Calculated properties

At the r2SCAN+rVV10 level, the reaction OH(surface) + HF(g) → F(surface) + H2O(g) on hydroxylated monoclinic ZrO2(001), with 7.5 bridging OH per nm², after replacing 7.5 OH per nm² by F (1.07 nm² surface cell) (remark: not checked against measurements) shows a mean reaction energy (from zero up to this coverage) of -0.41 eV and a mean reaction energy (from 5.6 per nm² up to this coverage) of -0.37 eV.
According to RPBE//r2SCAN+rVV10, the reaction O(surface) + 2 HCl(g) → 2 Cl(surface) + H2O(g) on initially bare anatase TiO2(001), after replacing 3.1 O per nm² by 2 Cl each (1.28 nm² cell) (remark: not checked against measurements; a rebuilt layer, which a real surface needn't reach; the starting surface has a lower form) has a mean reaction energy (from 1.6 per nm² up to this coverage) of -0.38 eV.
At the rev-vdW-DF2//r2SCAN+rVV10 level, the reaction H(surface) + 1/2 Br2(g) → Br(surface) + 1/2 H2(g) on Br-for-H exchanged 4H-SiC(0001) (3.1 per nm²) starting from one H on every top Si (0.98 nm² surface cell) (remark: r2SCAN+rVV10 missed its lab check on metals; on the hexagonally stacked one of this polytype's two terraces) shows a mean reaction energy (from zero up to this coverage) of -1.35 eV.
According to RPBE//r2SCAN+rVV10, the reaction I(g) → I(surface) on I-covered Ge(100) at 6.3 I atoms/nm², starting from the clean p(2×2) buckled-dimer surface (1.28 nm² surface cell) (remark: r2SCAN+rVV10 missed its lab check on metals) has a mean reaction energy (from zero up to this coverage) of -1.96 eV.
According to RPBE//r2SCAN+rVV10, the reaction HI(g) → I(surface) + 1/2 H2(g) on I-adsorbed TiN(100) (θ = 11.2 I/nm², initially adsorbate-free surface) (0.71 nm² surface cell) (remark: not checked against measurements; a rebuilt layer, which a real surface needn't reach) has a mean reaction energy (from zero up to this coverage) of -0.39 eV.
At the HSE06//r2SCAN+rVV10 level, the reaction NH3(g) → N(surface) + 3/2 H2(g) on N-covered Si(100) at 3.4 N atoms/nm², starting from the clean p(2×2) buckled-dimer surface (1.18 nm² surface cell) (remark: r2SCAN+rVV10 missed its lab check on metals; a rebuilt layer, which a real surface needn't reach) shows a mean reaction energy (from zero up to this coverage) of -0.10 eV.
According to rev-vdW-DF2//r2SCAN+rVV10, the reaction 1/2 Cl2(g) → Cl(surface) on Cl/Rh(111) with 1.3 Cl atoms nm⁻² adsorbed on the originally clean surface (0.75 nm² surface cell) (remark: r2SCAN+rVV10 missed its lab check; its electronic state is in doubt; r2SCAN+rVV10's magnetism here may be an artefact) has a mean reaction energy (from zero up to this coverage) of -2.18 eV.